bixbyite In2O3 [Ia-3], Al on In's site next to Mo on In's site, charge +2, spin 1/2, on the In site with 6 O at a mean 2.18 Å and the In site with 6 O at a mean 2.19 Å, about C1 symmetry, nucleus: Mo with 6 O at 1.81 to 2.24 Å, part of the defect and with the most spin
functional: PBEsol on HSE06 geometries
atomic spin population (Voronoi partitioning): 0.652 electrons

zircon (ZrSiO4), Va_O–Va_O complex, charge -3, spin 1/2, about C1 symmetry, nucleus: Si with 3 O at 1.70 to 1.73 Å, 2.75 Å from the atom with the most spin
functional: hybrid DFT (HSE06)
atomic spin population (Voronoi partitioning): 0.071 electrons
net s-electron spin within the atom's projector augmented-wave sphere: -0.006 electrons
l = 1 component of the spin population in the atom's PAW sphere: 0.004 electrons
d contribution to the site's PAW-sphere spin magnetisation: 0.010 electrons

monoclinic HfO2 [P21/c], Mg on Hf's site next to Zr on Hf's site, charge -1, spin 1/2, about C1 symmetry, nucleus: O with 3 Hf at 2.04 to 2.18 Å, 2.71 Å from the atom with the most spin
functional: r²SCAN on HSE06 geometries
remark: this charge is never the stable one
atomic spin population (Voronoi partitioning): 0.061 electrons

HfSiO4 [I41/amd], La on Hf's site next to La on Hf's site, charge 0, spin 1, about C1 symmetry, nucleus: Hf with 8 O at 2.03 to 2.30 Å, 2.09 Å from the atom with the most spin
functional: r²SCAN on HSE06 geometries
remark: the defect's images may have set the spin's place
atomic spin population (Voronoi partitioning): -0.011 electrons

monoclinic ZrO2 [P21/c], Ti on Zr's site next to a vacancy of O, charge -1, spin 1/2, on the O site with 3 Zr at a mean 2.09 Å, about C1 symmetry, nucleus: Ti with 6 O at 2.04 to 2.40 Å, part of the defect and with the most spin
functional: DD-PBE0 on HSE06 geometries
atomic spin population (Voronoi partitioning): 1.065 electrons

hafnium zirconate [Pc, #7], Co_Hf, polar orthorhombic phase, Hf and Zr in alternate (001) planes, charge +1, spin 1, about C1 symmetry, nucleus: Co with 6 O at 1.85 to 1.95 Å, part of the defect and with the most spin
functional: DD-PBE0 on HSE06 geometries
remark: a lower, rearranged state exists; the ground state is unsure
atomic spin population (Voronoi partitioning): 1.074 electrons

diamond cubic elemental silicon [Fd-3m, #227], Au_Si–Bi_Si complex, charge -1, spin 1/2, about C1 symmetry, nucleus: Bi with 3 Si at 2.62 Å and 1 Au at 2.78 Å, part of the defect, 3.81 Å from the atom with the most spin
functional: DD-PBE0 on HSE06 geometries
atomic spin population (Voronoi partitioning): 0.007 electrons

germanium-I, C_Ge–N_Ge complex, at the measured lattice, charge -2, spin 1/2, about C1 symmetry, nucleus: Ge with 4 Ge at 2.45 to 2.53 Å, 2.53 Å from the atom with the most spin
functional: PBEsol on HSE06 geometries
remark: probably depends on the cell's size
atomic spin population (Voronoi partitioning): 0.053 electrons

zinc-blende gallium monoarsenide, W_i, charge +1, spin 1/2, about C3v symmetry, nucleus: W with 4 Ga at 2.57 to 2.74 Å and 6 As at 2.78 to 2.89 Å, part of the defect and with the most spin
functional: PBEsol on HSE06 geometries
atomic spin population (Voronoi partitioning): 0.612 electrons

cassiterite (tin(IV) oxide), F_O–Zn_Sn complex, charge 0, spin 1/2, about Cs symmetry, nucleus: Sn with 6 O at 2.06 to 2.07 Å, 4.81 Å from the atom with the most spin, mean of 2 alike
functional: DD-PBE0 on HSE06 geometries
atomic spin population (Voronoi partitioning): 0.000 electrons

hexagonal lanthanum sesquioxide [P-3m1, #164], Hf_La–N_O complex, charge +1, spin 1/2, on the O site with 6 La at a mean 2.73 Å, about C1 symmetry, nucleus: Hf with 5 O at 2.04 to 2.19 Å and 1 N at 2.32 Å, part of the defect, 2.32 Å from the atom with the most spin
functional: hybrid DFT (HSE06)
remark: this charge is never the stable one
atomic spin population (Voronoi partitioning): -0.012 electrons
net s-electron spin within the atom's projector augmented-wave sphere: -0.001 electrons
d contribution to the site's PAW-sphere spin magnetisation: -0.011 electrons

wurtzite aluminium nitride [P6_3mc, #186], Si_Al–Va_Al complex, charge +1, spin 3/2, about C1 symmetry, nucleus: Al with 4 N at 1.87 to 1.89 Å, 1.87 Å from the atom with the most spin
functional: r²SCAN on HSE06 geometries
remark: the ground state is unsure
atomic spin population (Voronoi partitioning): -0.001 electrons

zinc-blende SiGe [F-43m, #216], vanadium in an interstitial position, an ordered alloy, charge +1, spin 2, about Td symmetry, nucleus: Si with 4 Ge at 2.40 Å, 6.06 Å from the atom with the most spin, mean of 12 alike
functional: hybrid DFT (HSE06)
remark: the ground state is unsure; a mean over unlike nuclei or directions
atomic spin population (Voronoi partitioning): 0.005 electrons
l = 1 component of the spin population in the atom's PAW sphere: 0.002 electrons

cubic yttrium sesquioxide [Ia-3, #206], F_O–F_O complex, charge -1, spin 1/2, about C1 symmetry, nucleus: Y with 6 O at 2.25 to 2.37 Å, 3.67 Å from the atom with the most spin
functional: PBEsol on HSE06 geometries
atomic spin population (Voronoi partitioning): 0.120 electrons

wurtzite gallium mononitride, Be_Ga–F_i complex, charge -1, spin 1/2, about Cs symmetry, nucleus: F with 1 Be at 1.54 Å, part of the defect, 2.05 Å from the atom with the most spin
functional: PBEsol on HSE06 geometries
atomic spin population (Voronoi partitioning): 0.124 electrons

4H-carborundum [P6_3mc, #186], Ag_Si, 4H polytype, charge -1, spin 1, on the hexagonal site of Si, about C3v symmetry, nucleus: Si with 4 C at 1.83 to 1.89 Å, 1.83 Å from the atom with the most spin, mean of 3 alike
functional: PBEsol on HSE06 geometries
atomic spin population (Voronoi partitioning): 0.005 electrons

zinc-blende gallium monophosphide, Hf_Ga, charge 0, spin 1/2, about D2 symmetry, nucleus: Ga with 4 P at 2.35 to 2.36 Å, 3.9 Å from the atom with the most spin, mean of 4 alike, the lower in isotropic coupling's size of 2 such
functional: hybrid DFT (HSE06)
atomic spin population (Voronoi partitioning): 0.004 electrons
net s-electron spin within the atom's projector augmented-wave sphere: 0.001 electrons

monoclinic gallium sesquioxide, Ca_Ga–Si_Ga complex, charge +1, spin 1/2, on the Ga site with 4 O at a mean 1.84 Å and the Ga site with 6 O at a mean 2.00 Å, about C1 symmetry, nucleus: Si with 4 O at 1.62 to 1.66 Å, part of the defect, 4.82 Å from the atom with the most spin
functional: r²SCAN on HSE06 geometries
atomic spin population (Voronoi partitioning): 0.000 electrons

disilicon dinitride oxide [Cmc2_1, #36], Mn_Si, charge -2, spin 5/2, about C1 symmetry, nucleus: Si with 1 O at 1.64 Å and 3 N at 1.64 to 1.75 Å, 3.0 Å from the atom with the most spin
functional: DD-PBE0 on HSE06 geometries
atomic spin population (Voronoi partitioning): 0.011 electrons

α-Al2O3 [R-3c], Os on Al's site, charge +1, spin 1, about C1 symmetry, nucleus: O with 3 Al at 1.90 to 2.07 Å and 1 Os at 1.98 Å, 1.98 Å from the atom with the most spin
functional: r²SCAN on HSE06 geometries
remark: not fully relaxed
atomic spin population (Voronoi partitioning): 0.094 electrons

tetragonal germanium(IV) oxide, Ag_Ge, charge 0, spin 1/2, about D2h symmetry, nucleus: Ag with 6 O at 1.96 to 2.05 Å, part of the defect and with the most spin
functional: r²SCAN on HSE06 geometries
atomic spin population (Voronoi partitioning): 0.408 electrons

β-trisilicon tetranitride [P6_3/m, #176], Hf_Si–P_Si complex, charge 0, spin 1/2, about C1 symmetry, nucleus: Si with 4 N at 1.73 to 1.74 Å, 4.61 Å from the atom with the most spin
functional: PBEsol on HSE06 geometries
remark: this charge is never the stable one
atomic spin population (Voronoi partitioning): 0.021 electrons

hexagonal boron nitride, Si_B–Va_N complex, at the measured lattice, charge +1, spin 1/2, about C2 symmetry, nucleus: Si with 2 N at 1.71 Å, part of the defect, 2.21 Å from the atom with the most spin
functional: hybrid DFT (HSE06)
atomic spin population (Voronoi partitioning): 0.169 electrons
net s-electron spin within the atom's projector augmented-wave sphere: -0.013 electrons
l = 1 component of the spin population in the atom's PAW sphere: 0.049 electrons
d contribution to the site's PAW-sphere spin magnetisation: 0.042 electrons

antiferrodistortive strontium titanium trioxide, Ag_Ti, charge -1, spin 1, about C1 symmetry, nucleus: Ti with 6 O at 1.88 to 2.05 Å, 3.93 Å from the atom with the most spin, mean of 2 alike
functional: DD-PBE0 on HSE06 geometries
remark: some of the distortion may be the host's own
atomic spin population (Voronoi partitioning): 0.020 electrons